Computed values

Task: estimate the GGA-PBE result for calcium hydride (Fm-3m, No. 225).
Answer: formation enthalpy -0.54 eV/atom
In experiments on CaH2 (Pnma), the formation enthalpy is -192.5 kJ/mol, or -0.665 eV/atom (298 K).

Q: What does r2SCAN+rVV10 give for VKBr3 (P63/mmc, No. 194)?
A: The formation enthalpy is -1.56 eV/atom.